At the r2SCAN level, the (110) surface of Ca₁₅CdGe₁₆O₄₈ (Cm) shows a surface formation energy of 1.34 J/m².

At the r2SCAN level, the (011) surface of LaP5 (P21/m) (remark: perhaps lowered by a distortion) shows a surface formation energy of 0.65 J/m².

At the r2SCAN level, the (111) surface of ZrMoN₂ (Pnma) shows a surface formation energy of 2.09 J/m².

At the r2SCAN level, the (111) surface of YGeSi (Cmcm) shows a surface formation energy of 0.78 J/m².

At the r²SCAN+rVV10 level, the (111) surface of ordered InAs₀.₂₅P₀.₇₅ (Amm2) shows a surface formation energy of 0.95 J/m².

At the r²SCAN+rVV10 level, the (21̄0) surface of Ga₅SnSb₃Te (P1) shows a surface formation energy of 0.68 J/m².

At the r2SCAN level, the (103) surface of Y₂Pt₄AlSi₃ (P4̄m2) shows a surface formation energy of 1.48 J/m².

At the r2SCAN level, the (110) surface of potassium trimolybdate (K₂Mo₃O₁₀) (C2/c) shows a surface formation energy of 0.17 J/m².

At the PBEsol level, the (210) surface of pyrite-type rhodium ditelluride shows a surface formation energy of 0.77 J/m².

At the r²SCAN+rVV10 level, the (101) surface of tetragonal Sr₂ZnMoO₆ shows a surface formation energy of 1.24 J/m².

At the r2SCAN level, the (110) surface of Zr₆Ru₇Al₁₆ (Fm3̄m) shows a surface formation energy of 1.95 J/m².

According to r²SCAN+rVV10, the (20-1) surface of HfZr4O (C2/c) has a surface formation energy of 2.07 J/m².

At the r2SCAN level, the (0001) surface of HfZr₂Mn₈Al (P3m1) shows a surface formation energy of 1.81 J/m².

At the r2SCAN level, the (111) surface of La₂₄YIn₇O₄₈ (Cm) (remark: may be polar) shows a surface formation energy of 1.01 J/m².

At the PBEsol level, the (211) surface of Hf2TiSi2 (P4/mbm) shows a surface formation energy of 2.21 J/m².

According to r2SCAN, the (13-1) surface of LaSc11Al12N24 (Pm) has a surface formation energy of 1.60 J/m².